Calculated properties

*Co(CH₂CHCH₂)(CO)₃ → *Co(CH₂CHCH)(CO)₃ + *H on the Co/Si-terminated CoSi(100) facet was studied in harmonic transition-state theory on optB88-vdW//rev-vdW-DF2 (remark: the same calculation in rev-vdW-DF2 missed its lab check on barriers), where its log10 of the forward rate coefficient in s⁻¹ at 200 °C equals 9.1, its log10 of the forward rate coefficient in s⁻¹ at 300 °C equals 10.0, its log10 of the forward rate coefficient in s⁻¹ at 400 °C equals 10.6, its log10 of the reverse rate coefficient in s⁻¹ per surface site at 300 °C, for unit coverages of the reacting species equals 7.1 and its log10 of the reactive sticking coefficient at 300 °C equals 0.0.

decomposition of surface-bound Nb(CH₃) to Nb* and CH₃* on Si-terminated NbSi₂ (101̄2) was studied in harmonic transition-state theory on r2SCAN+rVV10//rev-vdW-DF2 (remark: the same calculation in rev-vdW-DF2 missed its lab check on barriers; the saddle has no imaginary mode on a rigid slab; an earlier saddle may be higher; the saddle is mainly another motion than the bond's breaking), where its log10 of the forward rate coefficient in s⁻¹ at 200 °C equals 4.5, its log10 of the forward rate coefficient in s⁻¹ at 300 °C equals 5.7 and its log10 of the forward rate coefficient in s⁻¹ at 400 °C equals 6.6.

Within harmonic transition-state theory on rev-vdW-DF2, *CH₃N(C)CH₂CN(CH₂)CH₃ + *O → *CH₃N(C)CH₂CN(CH)CH₃ + *OH on Ni(111) (remark: this method missed its lab check on barriers) is found to have a log10(k_f/s⁻¹) at 200 °C, per site at unit coverages of 1.5, a log10(k_f/s⁻¹) at 300 °C, per site at unit coverages of 3.7, a log10(k_f/s⁻¹) at 400 °C, per site at unit coverages of 5.2 and a log10 of the reverse rate coefficient in s⁻¹ per surface site at 300 °C, for unit coverages of the reacting species of 3.7.

Within harmonic transition-state theory on RPBE//rev-vdW-DF2, the reaction C2H2* → CHC* + H* on Si-terminated C49-TiSi2(021) (axes a < c < b) is found to have a log10 of the forward rate coefficient in s⁻¹ at 200 °C of 7.7, a log10 of the forward rate coefficient in s⁻¹ at 300 °C of 8.7, a log10 of the forward rate coefficient in s⁻¹ at 400 °C of 9.4, a log10 of the reverse rate coefficient in s⁻¹ per surface site at 300 °C, for unit coverages of the reacting species of 9.5 and a log10 of the reactive sticking coefficient at 300 °C of 0.0.

Within harmonic transition-state theory on RPBE//rev-vdW-DF2, *MoO(C₆H₆) → *Mo(C₆H₆) + *O on Mo(110) predosed with oxygen to 10.7 atoms nm⁻² (in-plane cell area 1.12 nm²) (remark: the layer rearranges into a higher form than its reference, and a lower one may exist; the layer has a lower arrangement that the search missed; the barrier may be far too high, as the path may not begin at the reactant's lowest pose; only an estimate, as no saddle converged; may be too fast, as any rise to the separated fragments isn't counted) is found to have a log10 of the forward rate coefficient in s⁻¹ at 200 °C of -6.1, a log10 of the forward rate coefficient in s⁻¹ at 300 °C of -2.8 and a log10 of the forward rate coefficient in s⁻¹ at 400 °C of -0.5.

the reaction SiFCH3* → SiCH3* + F* on Si-terminated CoSi2(111) was studied in harmonic transition-state theory on r2SCAN+rVV10//rev-vdW-DF2 (remark: the same calculation in rev-vdW-DF2 missed its lab check on barriers), where its log10 of the forward rate coefficient in s⁻¹ at 200 °C equals 3.7, its log10 of the forward rate coefficient in s⁻¹ at 300 °C equals 5.3, its log10 of the forward rate coefficient in s⁻¹ at 400 °C equals 6.4 and its log10 of the reverse rate coefficient in s⁻¹ per surface site at 300 °C, for unit coverages of the reacting species equals 4.9.

the dissociation of adsorbed CH₃C(CH)CHC(CH₂)CH₃ into adsorbed CH₃C(C)CHC(CH₂)CH₃ and H on Ru(0001) was studied in harmonic transition-state theory on r2SCAN+rVV10//rev-vdW-DF2 (remark: the same calculation in rev-vdW-DF2 missed its lab check on barriers), where its log10 of the forward rate coefficient in s⁻¹ at 200 °C equals 12.1, its log10 of the forward rate coefficient in s⁻¹ at 300 °C equals 12.4, its log10 of the forward rate coefficient in s⁻¹ at 400 °C equals 12.5 and its log10 of the reverse rate coefficient in s⁻¹ per surface site at 300 °C, for unit coverages of the reacting species equals 7.5.

Within harmonic transition-state theory on r2SCAN+rVV10//rev-vdW-DF2, the reaction SiClN(C(CH3)(NCH(CH3)2))(CH(CH3)2)* → iPr-amd* + SiCl* on Si-terminated NiSi2(111) (iPr-amd: N,N'-diisopropylacetamidinate) (remark: the same calculation in rev-vdW-DF2 missed its lab check on barriers; the barrier may be too low, as DFT didn't follow the whole path) is found to have a log10 of the forward rate coefficient in s⁻¹ at 200 °C of 4.5, a log10 of the forward rate coefficient in s⁻¹ at 300 °C of 6.0, a log10 of the forward rate coefficient in s⁻¹ at 400 °C of 7.1 and a log10 of the reverse rate coefficient in s⁻¹ per surface site at 300 °C, for unit coverages of the reacting species of 5.8.

Within harmonic transition-state theory on rev-vdW-DF2, *Mo(NH₃)(CO) → *Mo(CO) + *NH₃ on β-Mo₂N(001) (Mo/N-terminated) (remark: this method missed its lab check on barriers) is found to have a log10 of the forward rate coefficient in s⁻¹ at 200 °C of 2.4, a log10 of the forward rate coefficient in s⁻¹ at 300 °C of 4.2 and a log10 of the forward rate coefficient in s⁻¹ at 400 °C of 5.5.

the decomposition SiClF* → SiCl* + F* over MnP-structured RhSi (011), Si termination, axes b < a < c was studied in harmonic transition-state theory on RPBE//rev-vdW-DF2, where its log10 of the forward rate coefficient in s⁻¹ at 200 °C equals 8.0, its log10 of the forward rate coefficient in s⁻¹ at 300 °C equals 8.8, its log10 of the forward rate coefficient in s⁻¹ at 400 °C equals 9.4 and its log10 of the reverse rate coefficient in s⁻¹ per surface site at 300 °C, for unit coverages of the reacting species equals 6.8.

Within harmonic transition-state theory on r2SCAN+rVV10//rev-vdW-DF2, the dissociation of adsorbed Zn(C₂H₅)Cl into adsorbed Zn(C₂H₅) and Cl on Ir(111) (remark: the same calculation in rev-vdW-DF2 missed its lab check on barriers; a bond is so stretched that an adsorbate may be little more than its pieces) is found to have a log10 of the forward rate coefficient in s⁻¹ at 200 °C of 11.8, a log10 of the forward rate coefficient in s⁻¹ at 300 °C of 11.9 and a log10 of the forward rate coefficient in s⁻¹ at 400 °C of 12.0.

dissociation of adsorbed MoOBr₃ into MoBr₃* and O* on Si-terminated t-MoSi₂(112) (tetragonal) was studied in harmonic transition-state theory on RPBE//rev-vdW-DF2 (remark: the saddle has no imaginary mode on a rigid slab; the saddle is mainly another motion than the bond's breaking; further bonds break past the saddle), where its log10 of the forward rate coefficient in s⁻¹ at 200 °C equals 11.5, its log10 of the forward rate coefficient in s⁻¹ at 300 °C equals 11.6, its log10 of the forward rate coefficient in s⁻¹ at 400 °C equals 11.8 and its log10 of the reverse rate coefficient in s⁻¹ per surface site at 300 °C, for unit coverages of the reacting species equals 3.7.